{"formula": "gaseous Ba(OH)2", "case": "name: dihydroxobarium", "xc": "binary-encounter-Bethe (BEB) theory on G0W0 levels//ωB97X-D3(BJ)", "remark": "not checked against measurements; too low, as an outer core shell is left out", "electron energy at the peak of the ionization cross section [eV]": 70}
{"formula": "surface reaction Mo(acac)2(ads) → Mo(CH3C(O)CHC(CH2)O)(acac)(ads) + H(ads) on Mo(111)", "case": "acac: acetylacetonate", "xc": "r2SCAN+rVV10//rev-vdW-DF2", "remark": "the same calculation in rev-vdW-DF2 missed its lab check", "activation barrier from the adsorbed reactant [eV]": 0.76}
{"formula": "the reaction Ta(CH3)3Cl2(g) + 35/4 SiH2Cl2(g) → TaSi2(s) + 15/4 SiCl4(g) + 3 SiH3CH3(g) + 2 H2(g) + 9/2 HCl(g)", "xc": "CCSD(T) with measured sublimation enthalpies and rev-vdW-DF2's formation energy of the solid", "reaction enthalpy at 298 K [eV]": -0.41}
{"formula": "alpha-Al2O3", "sg": "R-3c", "case": "Ge on Al's site next to Zn on Al's site, charge +1, spin 1/2, about C1 symmetry", "xc": "r2SCAN on HSE06 geometries", "net spin on all the Al atoms [electrons]": -0.01, "net spin on all the Ge atoms [electrons]": 0.00, "net spin on all the O atoms [electrons]": 0.87, "net spin on all the Zn atoms [electrons]": 0.14}